Relaxed structures from a DFT study of Mg on Si's site next to interstitial C in SiC (P63mc)

They can include metastable forms and reference structures, such as a clean host or a free molecule. Learned potentials proposed many of the starting structures, and made any amorphous part.

A periodic cell (C81MgSi79, charge -2), relaxed in HSE06:
161
Lattice="-6.1558 10.6622 0 7.6948 -2.6655 -10.0772 -12.3116 -5.3311 0" pbc="T T T"
Si -6.06 -0.007 -10.07
Si -3.174 5.33 -10.075
Mg -4.619 -7.815 -10.044
Si -8.985 -0.017 -10.009
Si -0.253 5.307 -10.014
C -6.156 -5.334 -8.189
C -3.081 -5.338 -8.19
C -7.688 -2.661 -8.185
C -4.616 -2.671 -8.194
C -1.542 -2.662 -8.194
C 1.53 -2.664 -8.196
C 4.609 -2.664 -8.196
C -6.132 -0.007 -8.175
C -3.07 -0.003 -8.189
C 0.004 0.011 -8.196
C 3.078 0.008 -8.194
C -7.687 2.663 -8.183
C -4.614 2.661 -8.183
C -1.547 2.667 -8.191
C 1.542 2.682 -8.196
C -6.166 5.327 -8.191
C -3.105 5.324 -8.184
C -0.032 5.33 -8.156
C -9.202 0 -8.15
C -10.772 2.654 -7.992
Si -6.154 -3.566 -7.559
Si -3.083 -3.567 -7.57
Si -0.005 -3.558 -7.569
Si -4.605 -0.899 -7.552
Si -1.533 -0.887 -7.56
Si 1.541 -0.884 -7.567
Si 4.619 -0.892 -7.565
Si -6.155 1.775 -7.553
Si -3.078 1.772 -7.553
Si 0.001 1.791 -7.569
Si 3.08 1.783 -7.562
Si -7.704 4.437 -7.557
Si 1.539 4.458 -7.568
Si -3.077 7.109 -7.571
Si -4.619 -6.24 -7.531
Si -7.673 -0.895 -7.53
Si -9.238 1.792 -7.529
Si -4.632 4.439 -7.55
Si -1.563 4.44 -7.537
Si 0.003 7.124 -7.534
C -7.693 -6.224 -5.668
C -9.236 -3.554 -5.668
C -6.161 -3.556 -5.662
C -3.091 -3.559 -5.686
C -10.771 -0.876 -5.67
C -4.614 -0.896 -5.662
C -1.535 -0.888 -5.676
C 1.538 -0.888 -5.68
C -6.15 1.774 -5.655
C -3.078 1.771 -5.66
C 0 1.795 -5.686
C -7.698 4.442 -5.655
C -4.624 4.44 -5.655
C -1.552 4.44 -5.655
C -6.159 7.101 -5.686
C -3.073 7.102 -5.687
C -7.685 -0.896 -5.644
C -12.332 1.767 -5.635
C -9.208 1.769 -5.629
C -10.775 4.462 -5.633
Si -1.55 -2.679 -5.07
Si 0.002 0.022 -5.055
Si -10.772 2.663 -5.053
Si -4.611 7.985 -5.071
Si -6.159 -5.332 -5.03
Si -10.774 -2.655 -5.044
Si -7.698 -2.674 -5.032
Si -4.62 -2.673 -5.038
Si -9.227 0.002 -5.029
Si -6.149 -0.004 -5.03
Si -3.075 -0.011 -5.036
Si 3.078 -0.009 -5.042
Si -7.688 2.665 -5.025
Si -4.614 2.663 -5.03
Si -1.54 2.667 -5.036
Si -9.239 5.337 -5.031
Si -6.161 5.336 -5.034
Si -3.083 5.337 -5.036
Si -0.007 5.332 -5.032
Si -1.544 7.992 -5.031
C -9.228 -5.344 -3.165
C -10.771 -2.653 -3.169
C -4.624 -2.669 -3.153
C -3.088 -0.013 -3.162
C -0.001 0.065 -3.199
C -10.768 2.663 -3.153
C -1.543 2.676 -3.164
C -7.707 7.972 -3.221
C -4.611 7.977 -3.222
C -7.704 -2.673 -3.146
C -12.31 -0.005 -3.145
C -9.231 0.001 -3.144
C -6.158 0 -3.145
C -13.852 2.667 -3.147
C -7.685 2.673 -3.14
C -4.614 2.667 -3.143
C -12.316 5.329 -3.144
C -9.235 5.333 -3.143
C -6.155 5.336 -3.141
C -3.078 5.338 -3.15
Si -6.158 8.966 -2.606
Si -7.701 -4.453 -2.509
Si -10.752 -4.44 -2.51
Si -12.312 -1.788 -2.521
Si -9.243 -1.776 -2.513
Si -6.166 -1.782 -2.518
Si -3.064 -1.784 -2.511
Si -13.847 0.893 -2.52
Si -10.773 0.888 -2.521
Si -7.696 0.894 -2.516
Si -4.616 0.885 -2.51
Si -1.562 0.892 -2.509
Si -15.41 3.549 -2.508
Si -12.307 3.549 -2.521
Si -9.233 3.556 -2.521
Si -6.149 3.566 -2.513
Si -3.071 3.562 -2.516
Si -10.778 6.221 -2.519
Si -7.698 6.241 -2.531
Si -4.613 6.246 -2.532
C -6.822 8.969 -0.881
C -5.49 8.977 -0.878
C -10.568 -4.333 -0.699
C -1.744 0.999 -0.699
C -12.313 -1.789 -0.627
C -6.219 -1.767 -0.626
C -3.255 -1.772 -0.616
C -9.23 -1.731 -0.621
C -13.83 0.886 -0.622
C -10.773 0.889 -0.625
C -7.706 0.917 -0.625
C -4.677 0.905 -0.621
C -15.214 3.555 -0.611
C -12.249 3.553 -0.624
C -9.223 3.554 -0.626
C -6.153 3.593 -0.621
C -3.094 3.598 -0.623
C -13.801 6.221 -0.618
C -10.775 6.22 -0.623
C -7.724 6.228 -0.624
C -4.59 6.245 -0.624
Si -10.745 -2.664 -0.017
Si -7.724 -2.666 -0.006
Si -15.381 0.011 -0.002
Si -12.306 -0.019 -0.008
Si -9.231 0.02 -0.004
Si -6.186 0.011 -0.006
Si -3.12 0.025 -0.021
Si -10.745 2.66 -0.002
Si -7.682 2.688 -0.006
Si -4.621 2.684 -0.008
Si -1.574 2.668 -0.017
Si -15.354 5.348 -0.014
Si -12.292 5.326 0.001
Si -9.244 5.325 -0.005
Si -6.151 5.38 -0.005

A periodic cell (C81MgSi79, charge -1, net moment 1 μB), relaxed in HSE06:
161
Lattice="-6.1558 10.6622 0 7.6948 -2.6655 -10.0772 -12.3116 -5.3311 0" pbc="T T T"
Si -6.05 -0.009 -10.072
Si -4.597 2.66 -10.075
Si -3.184 5.33 -10.074
Mg -4.619 -7.799 -10.032
Si -8.937 -0.051 -10.01
Si -0.3 5.276 -10.016
C -6.155 -5.339 -8.192
C -3.08 -5.341 -8.19
C -7.686 -2.664 -8.186
C -4.615 -2.674 -8.192
C -1.542 -2.662 -8.189
C 1.528 -2.663 -8.191
C 4.606 -2.664 -8.195
C -9.2 0.003 -8.166
C -6.132 -0.008 -8.179
C -3.07 -0.004 -8.188
C 0.003 0.01 -8.194
C 3.078 0.007 -8.193
C -7.685 2.664 -8.185
C -4.614 2.661 -8.183
C -1.548 2.666 -8.19
C 1.542 2.681 -8.195
C -6.166 5.329 -8.187
C -3.105 5.327 -8.183
C -0.033 5.334 -8.172
C -10.772 2.653 -7.992
Si -6.152 -3.569 -7.56
Si -3.081 -3.568 -7.567
Si -0.006 -3.556 -7.563
Si -4.605 -0.901 -7.553
Si -1.534 -0.887 -7.56
Si 1.541 -0.883 -7.566
Si 4.619 -0.891 -7.565
Si -6.153 1.775 -7.554
Si -3.08 1.771 -7.553
Si 0 1.789 -7.568
Si 3.081 1.782 -7.562
Si -7.703 4.438 -7.555
Si 1.54 4.457 -7.576
Si -3.082 7.111 -7.567
Si -4.618 -6.24 -7.529
Si -7.668 -0.897 -7.532
Si -9.235 1.795 -7.531
Si -4.634 4.439 -7.549
Si -1.567 4.439 -7.539
Si 0.002 7.127 -7.536
C -7.692 -6.224 -5.669
C -9.236 -3.553 -5.67
C -6.162 -3.558 -5.664
C -3.087 -3.557 -5.675
C -10.771 -0.873 -5.679
C -4.617 -0.896 -5.664
C -1.537 -0.884 -5.671
C 1.538 -0.883 -5.675
C -6.15 1.774 -5.657
C -3.079 1.774 -5.661
C 0 1.795 -5.683
C -7.697 4.443 -5.654
C -4.624 4.442 -5.654
C -1.55 4.443 -5.659
C -6.159 7.108 -5.671
C -3.076 7.106 -5.676
C -7.687 -0.894 -5.649
C -12.331 1.766 -5.639
C -9.207 1.769 -5.633
C -10.774 4.462 -5.633
Si -1.553 -2.67 -5.068
Si 0.002 0.025 -5.059
Si -10.77 2.663 -5.055
Si 1.54 2.679 -5.051
Si -4.609 7.994 -5.068
Si -6.157 -5.332 -5.031
Si -7.697 -2.672 -5.035
Si -4.625 -2.672 -5.042
Si -9.228 0.003 -5.032
Si -6.151 -0.002 -5.033
Si -3.082 -0.007 -5.041
Si 3.084 -0.005 -5.046
Si -7.687 2.665 -5.027
Si -4.616 2.664 -5.032
Si -1.542 2.669 -5.041
Si -9.238 5.335 -5.031
Si -6.161 5.335 -5.034
Si -3.083 5.336 -5.038
Si -0.005 5.332 -5.035
Si -1.539 7.993 -5.035
C -9.222 -5.342 -3.168
C -10.772 -2.653 -3.175
C -4.635 -2.671 -3.156
C -3.096 -0.009 -3.164
C -0.002 0.051 -3.186
C -13.841 2.663 -3.15
C -10.765 2.663 -3.156
C -1.543 2.677 -3.169
C -3.076 5.339 -3.151
C -7.716 7.989 -3.19
C -4.602 7.992 -3.191
C -7.705 -2.671 -3.149
C -12.308 -0.006 -3.148
C -9.232 0 -3.147
C -6.162 0.001 -3.147
C -7.686 2.674 -3.14
C -4.616 2.67 -3.145
C -12.315 5.328 -3.144
C -9.234 5.335 -3.143
C -6.155 5.342 -3.138
Si -6.159 8.939 -2.669
Si -10.741 -4.428 -2.518
Si -7.695 -4.447 -2.51
Si -12.311 -1.787 -2.523
Si -9.242 -1.775 -2.514
Si -6.174 -1.778 -2.519
Si -3.103 -1.777 -2.519
Si -13.841 0.888 -2.52
Si -10.771 0.887 -2.521
Si -7.698 0.895 -2.517
Si -4.625 0.89 -2.511
Si -1.573 0.903 -2.516
Si -15.37 3.555 -2.515
Si -12.298 3.55 -2.521
Si -9.232 3.555 -2.522
Si -6.151 3.565 -2.512
Si -3.074 3.56 -2.517
Si -10.78 6.219 -2.518
Si -7.702 6.23 -2.524
Si -4.608 6.234 -2.526
C -6.793 8.917 -0.829
C -5.52 8.923 -0.821
C -10.57 -4.348 -0.705
C -1.744 0.982 -0.705
C -12.314 -1.797 -0.629
C -6.222 -1.765 -0.626
C -3.26 -1.769 -0.622
C -9.233 -1.737 -0.622
C -13.827 0.882 -0.623
C -10.773 0.885 -0.625
C -7.709 0.914 -0.624
C -4.681 0.905 -0.622
C -15.208 3.556 -0.618
C -12.246 3.553 -0.625
C -9.223 3.551 -0.626
C -6.154 3.592 -0.621
C -3.092 3.587 -0.625
C -13.799 6.222 -0.618
C -10.775 6.22 -0.622
C -7.727 6.22 -0.622
C -4.584 6.232 -0.623
Si -10.746 -2.67 -0.018
Si -7.725 -2.664 -0.003
Si -15.37 -0.003 0.001
Si -12.302 -0.024 -0.006
Si -9.232 0.016 -0.002
Si -6.19 0.011 -0.003
Si -3.13 0.027 -0.018
Si -10.744 2.656 -0.001
Si -7.684 2.684 -0.004
Si -4.624 2.682 -0.006
Si -1.572 2.66 -0.019
Si -9.252 5.315 -0.002
Si -15.345 5.351 -0.012
Si -6.152 5.372 0.001

A periodic cell (C81MgSi79), relaxed in HSE06:
161
Lattice="-6.1558 10.6622 0 7.6948 -2.6655 -10.0772 -12.3116 -5.3311 0" pbc="T T T"
Si -6.078 -0.009 -10.073
Si -1.571 2.627 -10.069
Si -4.601 2.661 -10.073
Si 1.538 2.689 -10.068
Si -3.164 5.326 -10.075
Mg -4.617 -7.727 -10.005
Si -8.984 -0.055 -10.038
Si -0.358 5.193 -9.905
C -6.158 -5.338 -8.195
C -3.083 -5.341 -8.189
C -7.694 -2.661 -8.191
C -4.618 -2.675 -8.19
C -1.543 -2.664 -8.189
C 1.53 -2.667 -8.191
C 4.609 -2.667 -8.194
C -9.233 0.012 -8.198
C -6.146 -0.004 -8.185
C -3.08 -0.008 -8.187
C -0.001 0.006 -8.193
C 3.078 0.005 -8.196
C -7.692 2.664 -8.188
C -4.618 2.66 -8.182
C -1.557 2.656 -8.181
C 1.539 2.675 -8.191
C -6.167 5.329 -8.188
C -3.102 5.321 -8.185
C -0.068 5.304 -8.093
C -10.783 2.649 -7.982
Si -6.155 -3.567 -7.562
Si -3.08 -3.566 -7.562
Si -0.008 -3.557 -7.566
Si -4.615 -0.902 -7.555
Si -1.539 -0.89 -7.562
Si 1.541 -0.884 -7.573
Si 4.619 -0.892 -7.565
Si -6.159 1.777 -7.554
Si -0.004 1.783 -7.566
Si 3.08 1.778 -7.562
Si -7.704 4.439 -7.555
Si -4.638 4.438 -7.55
Si 1.529 4.444 -7.556
Si -3.078 7.106 -7.573
Si -4.622 -6.235 -7.521
Si -7.684 -0.893 -7.545
Si -9.24 1.798 -7.53
Si -3.09 1.763 -7.549
Si -1.594 4.414 -7.495
Si -0.008 7.121 -7.517
C -7.688 -6.224 -5.67
C -9.233 -3.552 -5.671
C -6.159 -3.555 -5.665
C -3.077 -3.552 -5.661
C -10.769 -0.874 -5.669
C -7.695 -0.89 -5.66
C -4.621 -0.895 -5.666
C -1.537 -0.882 -5.669
C 1.543 -0.883 -5.683
C -6.152 1.776 -5.659
C -3.082 1.771 -5.658
C 0.001 1.799 -5.683
C -7.697 4.443 -5.655
C -4.625 4.443 -5.654
C -6.156 7.109 -5.67
C -3.062 7.097 -5.687
C -12.328 1.765 -5.628
C -9.208 1.769 -5.635
C -1.559 4.433 -5.632
C -10.77 4.465 -5.628
Si -1.542 -2.661 -5.059
Si 0.005 0.03 -5.078
Si 3.089 -0.002 -5.054
Si -10.767 2.665 -5.05
Si -4.589 7.987 -5.105
Si -6.155 -5.329 -5.031
Si -10.768 -2.652 -5.05
Si -7.696 -2.668 -5.04
Si -4.622 -2.669 -5.041
Si -9.228 0.005 -5.028
Si -6.156 0 -5.038
Si -3.086 -0.007 -5.043
Si -13.845 2.662 -5.037
Si -7.687 2.665 -5.027
Si -4.618 2.664 -5.033
Si -1.545 2.662 -5.033
Si -9.233 5.336 -5.027
Si -6.163 5.334 -5.036
Si -3.086 5.332 -5.032
Si -0.006 5.329 -5.027
C -9.214 -5.337 -3.175
C -7.696 -2.666 -3.152
C -4.618 -2.668 -3.151
C -10.766 -2.648 -3.175
C -6.161 0.002 -3.151
C -3.094 -0.007 -3.165
C 0.009 0.053 -3.196
C -13.831 2.663 -3.152
C -10.76 2.666 -3.152
C -1.537 2.674 -3.164
C -4.558 7.98 -3.233
C -12.306 -0.006 -3.143
C -9.229 0.003 -3.145
C -7.684 2.675 -3.14
C -4.616 2.671 -3.145
C -12.308 5.332 -3.144
C -9.223 5.344 -3.137
C -6.155 5.345 -3.137
C -3.073 5.337 -3.148
C -7.674 8.018 -3.143
Si -6.078 8.925 -2.794
Si -10.728 -4.415 -2.528
Si -7.687 -4.442 -2.514
Si -12.307 -1.785 -2.521
Si -9.234 -1.77 -2.516
Si -6.164 -1.774 -2.522
Si -3.09 -1.769 -2.521
Si -13.838 0.888 -2.519
Si -10.768 0.889 -2.519
Si -7.696 0.895 -2.516
Si -4.625 0.891 -2.513
Si -1.575 0.907 -2.522
Si -15.348 3.56 -2.54
Si -12.292 3.554 -2.522
Si -9.228 3.556 -2.52
Si -6.151 3.563 -2.512
Si -3.073 3.557 -2.518
Si -10.773 6.22 -2.517
Si -7.693 6.235 -2.508
Si -4.604 6.226 -2.539
C -5.606 8.997 -0.97
C -10.571 -4.347 -0.713
C -1.739 0.978 -0.713
C -12.313 -1.795 -0.628
C -6.197 -1.766 -0.628
C -9.224 -1.738 -0.623
C -13.835 0.885 -0.623
C -10.777 0.883 -0.624
C -7.706 0.91 -0.624
C -4.674 0.898 -0.622
C -9.233 3.541 -0.624
C -15.263 3.563 -0.633
C -12.268 3.554 -0.625
C -6.157 3.584 -0.621
C -3.098 3.59 -0.627
C -13.8 6.223 -0.621
C -10.771 6.218 -0.621
C -7.733 6.203 -0.603
C -4.606 6.243 -0.636
C -9.35 8.895 -0.622
C -6.646 8.791 -0.348
Si -10.74 -2.66 -0.018
Si -7.714 -2.664 -0.003
Si -15.376 0.002 -0.002
Si -12.305 -0.022 -0.003
Si -9.233 0.016 -0.001
Si -6.186 0.01 -0.002
Si -3.119 0.034 -0.011
Si -10.759 2.651 0.001
Si -7.689 2.677 -0.002
Si -4.624 2.677 -0.007
Si -1.575 2.666 -0.022
Si -15.347 5.361 -0.012

A periodic cell (C81MgSi79, charge +1, net moment 1 μB), relaxed in HSE06:
161
Lattice="-6.1558 10.6622 0 7.6948 -2.6655 -10.0772 -12.3116 -5.3311 0" pbc="T T T"
Si -7.687 -2.661 -10.076
Si 1.53 -2.658 -10.073
Si -1.51 -2.608 -10.074
Si 0.013 0.021 -10.076
Si 3.08 -0.001 -10.071
Si -4.562 2.658 -10.072
Si -1.531 2.653 -10.071
Si 1.544 2.674 -10.071
Si -3.101 5.311 -10.066
Si -6.126 -5.36 -10.043
Si 4.538 -2.721 -10.029
Si -9.242 0.043 -10.043
Si -0.086 5.288 -10.03
C 0.855 7.602 -9.657
C -10.881 2.604 -8.294
C -6.165 -5.334 -8.185
C -3.077 -5.341 -8.221
C -7.695 -2.665 -8.194
C -4.62 -2.67 -8.195
C -1.542 -2.655 -8.181
C 1.522 -2.665 -8.181
C 4.563 -2.687 -8.156
C -9.239 -0.004 -8.184
C -6.16 0 -8.194
C -3.079 -0.005 -8.183
C 0 0.004 -8.182
C 3.074 -0.002 -8.186
C -7.704 2.675 -8.221
C -4.615 2.658 -8.182
C -1.547 2.65 -8.178
C 1.536 2.667 -8.185
C -6.159 5.333 -8.195
C -3.094 5.32 -8.172
C -0.045 5.295 -8.156
Si -4.631 -6.237 -7.617
Si -6.157 -3.552 -7.56
Si -3.082 -3.558 -7.568
Si -0.012 -3.554 -7.556
Si -7.692 -0.889 -7.559
Si -4.619 -0.892 -7.561
Si 1.532 -0.889 -7.555
Si 4.608 -0.901 -7.562
Si -9.256 1.776 -7.616
Si -6.164 1.777 -7.567
Si -0.003 1.775 -7.551
Si 3.08 1.779 -7.567
Si -7.697 4.444 -7.574
Si -4.631 4.434 -7.552
Si 1.525 4.443 -7.561
Si -1.538 -0.884 -7.546
Si -3.084 1.765 -7.546
Si -1.57 4.413 -7.527
Si -3.12 7.095 -7.529
Si -0.082 7.061 -7.521
C -7.675 -6.233 -5.686
C -6.154 -3.557 -5.67
C -3.079 -3.556 -5.669
C -9.226 -3.548 -5.679
C -10.773 -0.863 -5.685
C -7.694 -0.884 -5.669
C -4.616 -0.891 -5.662
C 1.547 -0.886 -5.654
C -9.248 1.796 -5.711
C -6.161 1.778 -5.67
C 0.006 1.785 -5.651
C -10.766 4.422 -5.712
C -7.691 4.447 -5.678
C -4.624 4.439 -5.655
C -6.161 7.111 -5.655
C -1.527 -0.88 -5.639
C -12.33 1.767 -5.644
C -3.08 1.77 -5.648
C -1.552 4.429 -5.632
C -3.097 7.104 -5.634
Si -9.197 -5.337 -5.088
Si -6.14 -5.34 -5.063
Si -10.759 -2.628 -5.087
Si -9.231 0.02 -5.063
Si -10.779 2.663 -5.052
Si -7.7 2.674 -5.06
Si -9.231 5.323 -5.06
Si -7.689 -2.661 -5.045
Si -4.618 -2.669 -5.044
Si -1.544 -2.667 -5.042
Si -6.156 0.004 -5.043
Si -3.081 -0.004 -5.036
Si 0.021 0.013 -5.03
Si -4.624 2.663 -5.037
Si -1.543 2.651 -5.021
Si -6.159 5.331 -5.039
Si -3.091 5.324 -5.019
Si -0.006 5.324 -5.03
Si -4.631 8.002 -5.025
Si -1.549 7.995 -5.03
C -9.133 -5.346 -3.227
C -7.681 -2.656 -3.155
C -4.618 -2.671 -3.154
C -10.736 -2.568 -3.226
C -9.216 0.04 -3.173
C -6.151 0.006 -3.152
C -10.769 2.668 -3.162
C -7.689 2.68 -3.165
C -12.273 5.324 -3.173
C -9.225 5.329 -3.166
C -12.31 0 -3.144
C -3.084 -0.014 -3.134
C 0.063 0.037 -3.108
C -1.536 2.645 -3.11
C -13.851 2.667 -3.145
C -4.614 2.665 -3.145
C -6.152 5.339 -3.148
C -3.081 5.33 -3.132
C -7.709 7.997 -3.138
C -4.632 8.011 -3.113
Si -10.495 -4.28 -2.654
Si -7.627 -4.436 -2.526
Si -12.296 -1.774 -2.52
Si -6.148 -1.77 -2.519
Si -3.101 -1.792 -2.505
Si -9.195 -1.719 -2.526
Si -13.848 0.89 -2.515
Si -10.765 0.896 -2.524
Si -7.684 0.913 -2.525
Si -4.626 0.893 -2.511
Si -1.57 0.864 -2.524
Si -15.379 3.568 -2.521
Si -12.302 3.556 -2.523
Si -9.23 3.555 -2.526
Si -6.153 3.562 -2.521
Si -3.08 3.552 -2.505
Si -10.753 6.213 -2.523
Si -7.695 6.208 -2.517
Si -4.619 6.222 -2.506
Si -6.192 8.87 -2.526
Mg 0.386 0.221 -1.029
C -10.302 -4.169 -0.834
C -12.29 -1.801 -0.63
C -6.144 -1.764 -0.624
C -9.17 -1.67 -0.632
C -13.848 0.89 -0.625
C -10.769 0.893 -0.628
C -7.673 0.93 -0.628
C -4.624 0.891 -0.618
C -3.057 3.527 -0.615
C -15.398 3.588 -0.63
C -12.305 3.552 -0.627
C -9.23 3.552 -0.627
C -6.141 3.571 -0.624
C -13.728 6.226 -0.632
C -10.738 6.211 -0.625
C -7.693 6.21 -0.621
C -4.626 6.255 -0.615
C -9.274 8.86 -0.614
C -1.531 0.735 -0.458
C -6.284 8.968 -0.458
Si -10.675 -2.595 -0.036
Si -7.675 -2.649 -0.013
Si -12.306 -0.004 -0.006
Si -13.851 2.671 -0.005
Si -10.771 2.663 0
Si -15.281 5.384 -0.035

A periodic cell (C81MgSi79, charge +2), relaxed in HSE06:
161
Lattice="-6.1558 10.6622 0 7.6948 -2.6655 -10.0772 -12.3116 -5.3311 0" pbc="T T T"
Si -7.675 -2.674 -10.073
Si 1.525 -2.671 -10.073
Si 3.073 -0.001 -10.066
Si -1.543 2.627 -10.076
Si -3.085 5.307 -10.076
Si -6.138 -5.191 -10.004
Si 4.495 -2.751 -10.006
C 6.914 -2.216 -9.338
C -3.076 -5.312 -8.202
C 1.519 -2.665 -8.185
C -7.707 -2.642 -8.187
C -4.624 -2.647 -8.187
C -1.542 -2.649 -8.187
C -9.26 0.015 -8.222
C -6.165 0.01 -8.195
C -3.079 0.003 -8.184
C -0.001 0.003 -8.187
C 3.071 0.005 -8.183
C -10.914 2.75 -8.244
C -7.712 2.688 -8.22
C -4.621 2.662 -8.187
C -1.545 2.65 -8.181
C 1.533 2.669 -8.191
C -6.161 5.333 -8.196
C -3.088 5.32 -8.185
C -0.016 5.319 -8.199
C -6.178 -5.257 -8.145
C 4.545 -2.681 -8.149
Si -0.016 -3.555 -7.561
Si -3.079 -3.525 -7.563
Si -7.702 -0.868 -7.562
Si -4.619 -0.872 -7.556
Si -1.538 -0.878 -7.552
Si 1.527 -0.888 -7.554
Si -9.196 1.762 -7.597
Si -6.161 1.781 -7.563
Si -3.085 1.772 -7.551
Si -0.001 1.772 -7.554
Si 3.072 1.79 -7.558
Si -4.629 4.435 -7.558
Si -1.558 4.416 -7.555
Si 1.529 4.443 -7.568
Si -7.696 4.457 -7.562
Si -4.624 -6.043 -7.503
Si -6.173 -3.487 -7.522
Si 4.592 -0.873 -7.538
Si -0.155 7.027 -7.504
Si -3.136 7.084 -7.532
C -7.686 -6.223 -5.667
C -3.091 -3.554 -5.677
C -9.229 -3.548 -5.669
C -10.773 -0.876 -5.683
C -7.699 -0.874 -5.67
C -4.615 -0.881 -5.653
C 1.548 -0.896 -5.655
C -12.322 1.775 -5.659
C -9.255 1.797 -5.717
C -6.162 1.782 -5.669
C -3.077 1.773 -5.65
C -7.696 4.449 -5.672
C -4.618 4.437 -5.662
C -1.536 4.43 -5.655
C -10.778 4.453 -5.66
C -6.16 7.103 -5.67
C -3.08 7.089 -5.658
C -6.16 -3.534 -5.644
C -1.53 -0.887 -5.645
C 0.008 1.767 -5.648
Si -9.219 -5.329 -5.058
Si -1.551 -2.68 -5.061
Si -10.764 -2.646 -5.064
Si -9.238 0.012 -5.056
Si -7.698 2.677 -5.054
Si -4.612 7.977 -5.055
Si -6.165 -5.315 -5.029
Si -4.616 -2.659 -5.03
Si -7.701 -2.649 -5.031
Si -6.158 0.008 -5.038
Si -3.073 -0.001 -5.044
Si 0.019 -0.012 -5.03
Si -10.779 2.671 -5.047
Si -4.621 2.665 -5.038
Si -1.534 2.653 -5.046
Si -9.222 5.339 -5.036
Si -6.154 5.329 -5.04
Si -3.08 5.315 -5.033
Si 0.002 5.316 -5.033
Si -1.555 7.999 -5.031
C -9.183 -5.338 -3.192
C -10.753 -2.611 -3.192
C -12.306 0 -3.152
C -9.224 0.025 -3.169
C -13.844 2.66 -3.153
C -10.773 2.664 -3.167
C -7.695 2.667 -3.165
C -12.295 5.33 -3.154
C -9.235 5.316 -3.157
C -6.15 5.322 -3.152
C -7.728 7.954 -3.19
C -4.583 7.956 -3.189
C -7.689 -2.656 -3.146
C -4.612 -2.667 -3.144
C -6.146 0.002 -3.149
C -3.06 -0.008 -3.114
C 0.058 -0.034 -3.07
C -1.52 2.647 -3.117
C -4.609 2.658 -3.144
C -3.06 5.305 -3.149
Si -1.511 0.869 -2.65
Si -10.62 -4.347 -2.574
Si -6.16 8.706 -2.572
Si -7.663 -4.437 -2.519
Si -12.288 -1.767 -2.519
Si -6.149 -1.775 -2.516
Si -3.074 -1.803 -2.516
Si -9.212 -1.742 -2.519
Si -13.845 0.885 -2.52
Si -10.765 0.894 -2.524
Si -7.686 0.9 -2.525
Si -4.618 0.89 -2.514
Si -9.235 3.544 -2.524
Si -6.155 3.549 -2.522
Si -3.076 3.542 -2.513
Si -15.383 3.552 -2.537
Si -12.307 3.554 -2.522
Si -10.761 6.213 -2.517
Si -7.701 6.186 -2.516
Si -4.598 6.187 -2.521
C -10.478 -4.256 -0.75
Mg 0.368 -0.21 -0.816
C -6.166 8.538 -0.748
C -12.293 -1.768 -0.624
C -6.141 -1.774 -0.622
C -9.196 -1.707 -0.625
C -13.844 0.889 -0.627
C -10.766 0.893 -0.63
C -7.678 0.908 -0.63
C -4.611 0.888 -0.618
C -9.24 3.529 -0.629
C -6.148 3.543 -0.627
C -3.066 3.529 -0.617
C -15.4 3.564 -0.643
C -12.307 3.551 -0.629
C -13.773 6.223 -0.629
C -10.748 6.207 -0.624
C -7.722 6.152 -0.622
C -4.578 6.152 -0.63
C -9.227 8.865 -0.622
C -1.509 0.867 -0.296
Si -7.683 -2.658 -0.011
Si -10.712 -2.624 -0.027
Si -12.3 0.025 0
Si -9.214 0.035 -0.001
Si -13.854 2.674 -0.012
Si -10.775 2.66 -0.001
Si -7.691 2.669 -0.002
Si -12.279 5.326 -0.002
Si -6.152 5.316 -0.008
Si -15.324 5.369 -0.042
Si -7.697 7.924 -0.024
Si -4.611 7.928 -0.042
